second transition state in the aqueous cleavage of the Ge-O bond of GeF3-OSi(OH)3 (a cluster model of a silicate of Ge) by OH⁻, 3 further explicit waters, etchant at 1 mol/L, associative path; at this point: 2 H transfers
functional: ωB97M-V/SMD//B3LYP-D4
Wiberg bond index of the Ge–O bond to the leaving group: 0.74
partial charge on the central Ge from IAO population analysis: 1.88 e
IAO charge on the leaving O: -0.99 e